With r2SCAN+rVV10, we obtain for anti-K2NiF4-type Ca4Bi2O(001) covered by cubic ThN(100) a smallest cross-interface atomic separation of 2.40 Å and a potential step due to the interface dipole of -0.110 eV.